| Compound | Space group | Case | Method | Result |
|---|---|---|---|---|
| MgHg7S4Se4 | No. 156 | (11-20) biaxial strain, ε = +2.4% | r2SCAN meta-GGA | cell volume per atom 28.0 Å^3/atom |
| Sc3IrGaAl2SnGe | Ima2 | - | HSE06 hybrid DFT | density of states within about 0.4 eV of the Fermi energy 0.240 states/eV per atom |
| Ba2AgAuTe2F2 | No. 115 | - | HSE06 hybrid DFT | cell volume per atom 24.8 Å^3/atom |
| Nb6C5N | P-31m | - | r2SCAN meta-GGA | cell volume per atom 11.1 Å^3/atom |